Q: What does HSE06 give for PS3Tl (Immm, #71) (lattice fixed to that of CsPS3)?
A: The theoretical lowest direct band-gap energy E_dir is 2.972 eV.